DFT results

Task: estimate the DFT (PBEsol) result for Si substituting for Al (3-fold site) in RhAl3 (P63/mmc) (1 in 24).
Answer: substitution energy 0.6 eV

Task: estimate the DFT (r2SCAN) result for a substitutional antimony atom (SbSe) in gray Se (1 out of 27) (remark: doubtful: it includes the strain energy of another functional's geometry).
Answer: substitution energy 0.2 eV